First-principles data

CsLiSi₂Te₃ (R3c) was studied in DFT (r2SCAN), where its net magnetization equals 0.00 μB/atom.
K₂SiC (Fd3̄m) was studied in hybrid DFT (HSE06), where its net magnetization equals 0.00 μB/atom.
CuAuGaAlTe4 (I-4) was studied in r²SCAN+rVV10, where its net magnetization equals 0.00 μB/atom.
Within DFT (r2SCAN), Ge₂W₃O₁₃ (P1) is found to have a net magnetization of 0.00 μB/atom.
Within DFT (r2SCAN), Li₂HfTiRhIrGeSi (R3m) is found to have a net magnetization of 0.00 μB/atom.
HfNb₅Mo₆ (P4/mmm) was studied in DFT (r2SCAN), where its net magnetization equals 0.00 μB/atom.
AuGaTeS (Pna2₁) was studied in DFT (r2SCAN), where its net magnetization equals 0.00 μB/atom.
CdZnS₂ (I4̄2d) was studied in r²SCAN+rVV10, where its net magnetization equals 0.00 μB/atom.
NbGeSiP₄ (R3m) was studied in r²SCAN+D4 (remark: the magnetic order is undecided), where its net magnetization equals 0.09 μB/atom.
Ti₄Ta₄C₅N₃ (R3̄m) was studied in DFT (r2SCAN), where its net magnetization equals 0.00 μB/atom.
Within DFT (r2SCAN), BaMo₆O₁₂ (R3̄) is found to have a net magnetization of 0.00 μB/atom.
Within DFT (r2SCAN), BaPt₃O₄ (Pm3̄n) is found to have a net magnetization of 0.00 μB/atom.
Cu6SnO8 (Fm-3m) was studied in r²SCAN+U, where its net magnetization equals 0.00 μB/atom.
BaNi3Ge2 (P63/mmc) was studied in DFT (r2SCAN), where its net magnetization equals 0.00 μB/atom.
Within DFT (r2SCAN), YFeB4 (Pbam) (remark: the magnetic order is undecided) is found to have a net magnetization of 0.00 μB/atom.
zinc diarsenide (P4₁2₁2) was studied in r²SCAN+rVV10, where its net magnetization equals 0.00 μB/atom.
Within r²SCAN+rVV10, Ca₂InSb₁₃ (Fm3̄m) is found to have a net magnetization of 0.00 μB/atom.
Within rev-vdW-DF2, Tl₂SrTe₂ (P4/nmm) is found to have a net magnetization of 0.00 μB/atom.
TaCrNiB₂ (Imm2) was studied in DFT (r2SCAN), where its net magnetization equals 0.00 μB/atom.
Within DFT (r2SCAN), ZnSi2CN2 (I-4m2) is found to have a net magnetization of 0.00 μB/atom.
rock-salt calcium selenide was studied in DFT (r2SCAN), where its net magnetization equals 0.00 μB/atom.
Within r²SCAN+rVV10, TlAl₂As₃ (Cmc2₁) is found to have a net magnetization of 0.00 μB/atom.
Within DFT (r2SCAN), LaCu2O4 (Cmmm) (remark: the magnetic order is undecided) is found to have a net magnetization of 0.00 μB/atom.
NiSn₃ (P6₃/m) was studied in DFT (r2SCAN), where its net magnetization equals 0.00 μB/atom.
Within DFT (r2SCAN), Ti₃TaFe₂NiIrAs₄ (Pmm2) is found to have a net magnetization of 0.00 μB/atom.
HgAlSbTe (R3m) was studied in r²SCAN+rVV10, where its net magnetization equals 0.00 μB/atom.
TiV₆O₈ (I4̄2m) was studied in r²SCAN+U, where its net magnetization equals 0.00 μB/atom.
Zn₂Sn₂Sb₃P (C2) was studied in r²SCAN+rVV10, where its net magnetization equals 0.00 μB/atom.
Within optB86b-vdW, mitrofanovite Pt3Te4 (R-3m) is found to have a net magnetization of 0.00 μB/atom.
scheelite-type strontium molybdate (I4₁/a) was studied in DFT (r2SCAN), where its net magnetization equals 0.00 μB/atom.
Hf3S4 (R3m) was studied in DFT (r2SCAN) (remark: the magnetic order is undecided), where its net magnetization equals 0.00 μB/atom.
TaNb₄Cd₅ (Amm2) was studied in DFT (r2SCAN), where its net magnetization equals 0.00 μB/atom.